First-principles data

Q: What does PBEsol on rescaled r2SCAN geometries give for an isolated 1.75 nm thick (001) slab of TiSi (titanium monosilicide) (Pnma) (28-atomic-layer slab, Si/Ti-terminated on both sides with an as-cut spacing of 1.13 Å to the next Si/Ti layer, transport along [010] at 300 K) (remark: not checked against measurements)?
A: The ballistic conductance per width (Fermi level shifted by -0.2 eV) is 8.50 G₀/nm, the ballistic conductance per width (Fermi level shifted by -0.1 eV) is 7.64 G₀/nm, the ballistic conductance per width (Fermi level shifted by +0.1 eV) is 5.86 G₀/nm and the ballistic conductance per width (Fermi level shifted by +0.2 eV) is 6.36 G₀/nm.